First-principles data

Task: estimate the the study of a defect in HSE06 (with r2SCAN+rVV10's lattice and size correction) result for a vacancy on the tellurium sublattice (V$_{Te}$) in Bi$_3$SbTe$_6$ (space group #11).
Answer: energy distance from the Te vacancy's deepest charge transition level to the closer band edge with the HSE06 hybrid functional 0.26 eV and HSE06 donor charge transition level below the conduction band minimum 0.26 eV